According to optB88-vdW, AlInS2Se [Cc, #9] has a mixing enthalpy with respect to I41md In2S2Se and I41md Al2S2Se of -5.417 meV/atom. According to hybrid DFT (HSE06), ordered Al1.5In0.5S2Se [Cm, #8] (remark: doubtful: it includes the strain energy of another functional's geometry) has a mixing enthalpy with respect to I41md In2S2Se and I41md Al2S2Se of -1.974 meV/atom.